{"formula": "Ta5Nb6Pd", "sg": "Immm", "xc": "r2SCAN", "a-axis lattice constant [Å]": 4.713, "lattice parameter b [Å]": 6.558, "c lattice constant [Å]": 13.77}
{"formula": "TiZn3", "case": "(0001) film, about 8 Å thick", "xc": "rev-vdW-DF2", "workfunction [eV]": 4.20}
{"formula": "Y5ZrN6", "sg": "C2/m", "case": "C incorporated on the N sublattice (C_N) (site 1 of 2), 1 out of 18", "xc": "r2SCAN", "substitutional energy [eV]": 2.72}
{"formula": "Y6Pt13Ga4", "sg": "Im-3m", "case": "Zn incorporated on the Pt sublattice (Zn_Pt) (next to 6 Y), 1 out of 26", "xc": "r2SCAN+rVV10", "remark": "doubtful: it includes the strain energy of another functional's geometry", "substitutional energy [eV]": 2.55}
{"formula": "TiRu2Pt2Al3", "sg": "P4mm", "xc": "PET-OMat-S (machine-learned potential)", "V/N [A^3/atom]": 14.4}
{"formula": "Ti3Ni2", "sg": "P4/mmm", "xc": "PET-OMat-S (machine-learned potential)", "remark": "without LO-TO splitting", "highest Γ-point phonon frequency [1/cm]": 287}
{"formula": "MgTaIr2", "sg": "P4/mmm", "case": "neutral Ta-on-Ir antisite defect (Ta_Ir), supercell size: 32 atoms, reference: pure elements", "xc": "r2SCAN", "E_f [eV]": 2.32}
{"formula": "In4Al3P3As4", "sg": "Cm", "case": "Hg substituting for Al (site 2 of 3), 1 in 9", "xc": "r2SCAN+D3(BJ)-ATM", "remark": "doubtful: the moment doesn't fit the electron count, so bands are partly filled on this k-mesh", "total spin moment m_s of the cell [Bohr magnetons]": 0.555, "largest atomic spin magnetic moment [Bohr magnetons]": 0.108}
{"formula": "Sc4IrCu2Al", "sg": "R-3m", "case": "Zn substituting for Cu, 1 in 8", "xc": "r2SCAN", "DOS within ~0.4 eV of E_F [states/eV per atom]": 0.564}
{"formula": "zinc-blende MgTe", "case": "Si incorporated on the Te sublattice (Si_Te), 1 out of 16", "xc": "r2SCAN+D3(BJ)", "substitutional energy [eV]": 4.94}
{"formula": "(110) TaNbMoCr surface", "sg": "F-43m", "case": "6.6 Å thick", "xc": "r2SCAN", "average nearest-neighbour interatomic distance [Å]": 2.680, "slab thickness between the outermost nuclei [Å]": 4.437, "smallest interatomic separation [Å]": 2.651}
{"formula": "LaYIrGa", "sg": "Amm2", "xc": "PBEsol", "ΔH_f [eV atom⁻¹]": -0.65}